Q: What does PBEsol give for the (11-20) surface of Ti2TaNbC3 (R3m) (7.7 Å film)?
A: The theoretical band-gap energy is 0.00 eV.

Task: estimate the HSE06 result for ScPtSn (P63mc).
Answer: theoretical band-gap energy 0.00 eV